When AsTe2Y3 (space group P-3m1, no. 164) is calculated with PBEsol, the density of states within about 0.4 eV of the Fermi level is 0.475 states/eV per atom.
When AuCuSi2Y2 (space group P-6m2, no. 187) is calculated with PBEsol, the density of states within about 0.4 eV of the Fermi level is 0.466 states/eV per atom.
When Ga substituting for Co in CoSn2 (space group I4/mcm) (1 in 8) is calculated with r2SCAN, the density of states within about 0.4 eV of the Fermi level is 0.497 states/eV per atom.
When a Ti-for-Cu substitution in infinite-layer CuO2Sr (space group P4/mmm, no. 123) (substitution level 1/8) is calculated with PBEsol, the density of states within about 0.4 eV of the Fermi level is 0.187 states/eV per atom, the spin polarisation near the Fermi level is 13.78 %, the net spin moment of the cell is 0.589 μB and the largest spin moment on one atom is 0.231 μB.
We ran HSE06 on a Pd-for-Au substitution (next to 7 Ag, 3 Au and 2 Sn) in Ag5Au5Sn2 (space group C2/m, no. 12) (substitution level 1/15) and found that its density of states within about 0.4 eV of the Fermi level is 0.252 states/eV per atom.
When a Pd-for-Cu substitution in CuRbTe3 (space group C2/c, no. 15) (substitution level 1/6) is calculated with HSE06, the density of states within about 0.4 eV of the Fermi level is 0.254 states/eV per atom.
We ran TASK on a neutral O interstitial in gamma-VH2 (space group Fm-3m) (24-atom cell) and found that its density of states within about 0.4 eV of the Fermi level is 0.383 states/eV per atom, its spin polarisation near the Fermi level is 39.62 %, its net spin moment of the cell is 12 μB and its largest spin moment on one atom is 1.525 μB.
We ran r²SCAN+rVV10 on a Co-for-Ir substitution in CuGe2IrLa (space group I-4m2, no. 119) (substitution level 1/5) and found that its density of states within about 0.4 eV of the Fermi level is 0.566 states/eV per atom, its spin polarisation near the Fermi level is -3.17 %, its net spin moment of the cell is 1.634 μB and its largest spin moment on one atom is 1.662 μB.
We ran r²SCAN+D3(BJ)-ATM on an Al-for-Si substitution (4-fold site) in RuSi3Sr (space group I4mm, no. 107) (substitution level 1/27) and found that its density of states within about 0.4 eV of the Fermi level is 0.469 states/eV per atom.
When 1T-niobium disulfide is calculated with optB88-vdW, the density of states within about 0.4 eV of the Fermi level is 0.537 states/eV per atom.
When a neutral Ti vacancy (site 3 of 3) in Ti3V2CN4 (space group I4mm) (50-atom cell) is calculated with r2SCAN, the density of states within about 0.4 eV of the Fermi level is 0.490 states/eV per atom.
We ran optPBE-vdW on LaYPdCu (space group F-43m) and found that its density of states within about 0.4 eV of the Fermi level is 0.801 states/eV per atom.
When an Ag-for-Cu substitution (next to 10 Cu and 2 Rh) in Cu8Rh (space group I4/mmm, no. 139) (substitution level 1/24) is calculated with r2SCAN, the density of states within about 0.4 eV of the Fermi level is 0.440 states/eV per atom.
When Ge2NiPd2Ru (space group P4_2/nmc, no. 137) is calculated with v2-sregTM, the density of states within about 0.4 eV of the Fermi level is 0.762 states/eV per atom.
When Ru substituting for Ge in Cu2GeS3 (space group Cm) (1 in 5) is calculated with r²SCAN+D3(BJ)-ATM, the density of states within about 0.4 eV of the Fermi level is 0.171 states/eV per atom.
We ran r2SCAN on Li2N5Ta3 (space group C2/m, no. 12) and found that its density of states within about 0.4 eV of the Fermi level is 0.165 states/eV per atom.